DFT results

At the r2SCAN level, LaPd₄Ga₈ (space group I4/mmm) shows a worst-axis ρ_0λ of 23.4 ×10⁻¹⁶ Ω m².
According to r2SCAN, Y₇Co₂S₂ (space group Imm2) has a worst-axis ρ_0λ of 136 ×10⁻¹⁶ Ω m².
According to r2SCAN, Ag3Se2 (space group C2/m) has a worst-axis ρ_0λ of 23.7 ×10⁻¹⁶ Ω m².
According to r2SCAN, Pd₇AuP₂ (space group I4/mmm) has a worst-axis ρ_0λ of 15.4 ×10⁻¹⁶ Ω m².
At the r2SCAN level, Ti3SiN2 (space group P63/mmc) shows a worst-axis ρ_0λ of 21.3 ×10⁻¹⁶ Ω m².
At the r2SCAN level, Ti₈IrSn₂ (space group Immm) shows a worst-axis ρ_0λ of 54.7 ×10⁻¹⁶ Ω m².
At the r2SCAN level, TiPtCuAu (space group I4̄m2) shows a worst-axis ρ_0λ of 78.2 ×10⁻¹⁶ Ω m².
At the r2SCAN level, MnNiIr₂ (space group P4/mmm) shows a worst-axis ρ_0λ of 8.45 ×10⁻¹⁶ Ω m² and a transport spin polarization P_t of 31 %.
At the r2SCAN level, La₂Ir₃Si₅ (space group Ibam) shows a worst-axis ρ_0λ of 40.5 ×10⁻¹⁶ Ω m².
At the r2SCAN level, Ba6IrAu2 (space group Pnnm) shows a worst-axis ρ_0λ of 59.3 ×10⁻¹⁶ Ω m².
According to r2SCAN, Ag (space group R-3m) has a worst-axis ρ_0λ of 9.19 ×10⁻¹⁶ Ω m².
At the r2SCAN level, In3Ga13 (space group Pmm2) shows a worst-axis ρ_0λ of 11.9 ×10⁻¹⁶ Ω m².
According to r2SCAN, Mg₂Rh₃Ge (space group P3̄m1) has a worst-axis ρ_0λ of 22.8 ×10⁻¹⁶ Ω m².
At the r2SCAN level, FeCoIr₂ (space group I4̄m2) shows a worst-axis ρ_0λ of 10.2 ×10⁻¹⁶ Ω m² and a transport spin polarization P_t of -6 %.
According to r2SCAN, La₃Fe (space group P1̄) has a worst-axis ρ_0λ of 39.4 ×10⁻¹⁶ Ω m².
According to r2SCAN, Ca₂MgCu (space group Cmcm) has a worst-axis ρ_0λ of 17.2 ×10⁻¹⁶ Ω m².